Calculated properties

Ru (0001), bare, reaction MoCl5 → MoCl4* + Cl* at a full inhibitor layer of bis(dimethylamino)dimethylsilane (bound by SiMe2(NMe2)2 → SiC6H17N2* + ½ H2; 1.9 per nm²), less one molecule per cell,, cell footprint 1.57 nm² by r²SCAN+rVV10 -> Bader atomic charge of the Ru atom taking part in the reaction, at the transition state 0.11 e, Bader atomic charge of the Mo atom taking part in the reaction, at the transition state 1.40 e, Bader atomic charge of the Cl atom taking part in the reaction, at the transition state -0.56 e
bare W(110), reaction Ru(tmm)(CO)3 → Ru(tmm)(CO)2* + CO* (Ru(tmm)(CO)3 = tricarbonyl(trimethylenemethane)ruthenium) at a full inhibitor layer of butanethiol (bound by BuSH → C4H9* + S* + ½ H2; 2.7 per nm²), less one molecule per cell,, 1.48 nm² cell by r²SCAN+rVV10 (remark: an unconfirmed saddle; the inhibitors move aside, over an unknown barrier) -> Bader atomic charge of the Ru atom taking part in the reaction, at the transition state 0.32 e, Bader atomic charge of the C atom taking part in the reaction, at the transition state 0.06 e
AlN(0001), with NH2 on three in four of the top Al atoms and NH3 on the rest, carrying the product of N-H* + RuO4 → N-RuO3(OH)*, reaction RuO3(OH)* + H2 → RuHO2(OH)2*, cell footprint 1.00 nm² by r²SCAN+rVV10 (remark: the polar slab has an unscreened field; the reference surface relaxed to a lower form; the surface rearranged as it relaxed) -> Bader atomic charge of the Ru atom taking part in the reaction, at the transition state 2.27 e, Bader atomic charge of the O atom taking part in the reaction, at the transition state -0.91 e
Cu (111), bare, reaction RuO4 → RuO3* + O* at a full inhibitor layer of 3-hexyne (bound by hexyne → C6H9* + ½ H2; 2.7 per nm²), less one molecule per cell,, cell footprint 1.48 nm² by r²SCAN+rVV10 -> Bader atomic charge of the Ru atom taking part in the reaction, at the transition state 1.42 e, Bader atomic charge of the O atom taking part in the reaction, at the transition state -1.05 e
Mo(110) + (2×1)-O(3-fold hollow) at θ = 1/2, reaction RuO4 → RuO3* + O*, cell footprint 1.12 nm² by r²SCAN+rVV10 (remark: other bonds change too) -> Bader atomic charge of the Ru atom taking part in the reaction, at the transition state 1.42 e, Bader atomic charge of the O atom taking part in the reaction, at the transition state -1.07 e
amorphous SiO2 with 4.1 OH per nm², reaction O-H* + RuO4 → O-RuO3(OH)* at a full inhibitor layer of trimethoxy(phenyl)silane (bound by SiPh(OMe)3 + H* → SiC8H11O2* + CH4O; 2.1 per nm²), 1.45 nm² cell by r²SCAN+rVV10 (remark: one patch of a glass that a learned potential made; the slab has a lower form) -> Bader atomic charge of the Ru atom taking part in the reaction, at the transition state 2.45 e
amorphous Si3N4 with 4.3 NH2 and 4.3 NH per nm², carrying the product of Ru(dmbd)(CO)3 → Ru(dmbd)(CO)2* + CO, reaction Ru(dmbd)(CO)2* + H2 → RuH(CO)2(dmbd·H)*, cell footprint 1.16 nm² by r²SCAN+rVV10 (remark: one patch of a glass that a learned potential made; the slab has a lower form) -> Bader atomic charge of the Ru atom taking part in the reaction, at the transition state 0.92 e, Bader atomic charge of the C atom taking part in the reaction, at the transition state -0.21 e
bare RuO2(110) surface, reaction aniline → NHPh* + H* (by N-H scission), cell footprint 1.18 nm² by r²SCAN+rVV10 (remark: r2SCAN+rVV10's magnetism here may be an artefact) -> Bader atomic charge of the Ru atom taking part in the reaction, at the transition state 1.79 e, Bader atomic charge of the O atom taking part in the reaction, at the transition state -1.01 e, Bader atomic charge of the N atom taking part in the reaction, at the transition state -1.16 e, Bader atomic charge of the H atom taking part in the reaction, at the transition state 0.57 e
amorphous Al2O3 with 7.2 OH per nm², carrying the product of O-H* + Ru(EtCp)2 → O-Ru(EtCp)* + EtCpH, reaction Ru(EtCp)* + H2 → RuH* + EtCpH, 1.11 nm² cell by r²SCAN+rVV10 (remark: a structure isn't fully relaxed; one patch of a glass that a learned potential made; the reference surface relaxed to a lower form; the slab has a lower form) -> Bader atomic charge of the Ru atom taking part in the reaction, at the transition state 0.81 e